Calculated properties

The reaction Hf(NMe2)3* + F* + HNMe2(g) → Hf(NMe2)4* + HF(g) at a top Hf atom (originally bonded to 6 F; already out on the surface, 6.3 Å from its lattice site) on fluorinated monoclinic HfO2(-111), with 18.3 F per nm² (in a rebuilt form of the surface, 1.31 nm² cell) was studied in r²SCAN+rVV10 (remark: not checked against measurements; includes a rearrangement of the surface; the surface has many rebuilt forms, and lower ones may exist; the surface is metastable, as it has a lower form), where its reaction energy of the ligand's uptake equals 0.74 eV.